compound & space group & case & functional & remark & reciprocal of the direction-averaged inverse hole effective mass [m0] \\
\hline
ordered Sn$_{0.5}$Si$_{0.5}$O$_2$ & P312, trigonal & under biaxial strain of -3% in the (0001) plane & mBJ & - & 1.492 \\
BaLa$_2$Nb$_2$O$_9$ & I4/mmm, tetragonal & - & rMS-RPBEl & - & 1.668 \\
ordered WSe$_{0.25}$Te$_{1.75}$ & Pm, monoclinic & - & rev-vdW-DF2 & doubtful & 1.451 \\
C$_{17}$H$_{10}$N$_5$O$_8$S$_4$ & P$\bar{1}$, triclinic & - & rVV10 & doubtful & 2.870 \\
Ti$_3$Si$_4$C$_7$ & R3m, rhombohedral & - & DFT (PBEsol) & - & 0.782 \\
C$_{18}$H$_8$Se$_4$ & P2$_1$/c, monoclinic & - & TASK & - & 1.339 \\
ordered MoTe$_{1.75}$Se$_{0.25}$ & Cm, monoclinic & under biaxial strain of -1.2% in the (100) plane & DFT-LDA & doubtful & 2.096 \\
SrHOF & P6$_3$mc, hexagonal & [1$\bar{1}$00], [11$\bar{2}$0] shear strain component = +3% & MVS & doubtful & 7.643 \\